Simulation summary

Compound	Space group	Method	Shortest distance from Bi to another atom [Å]
monoclinic Ag1 Bi1 Cs1 Rb1	P2_1/m	HSE06	2.791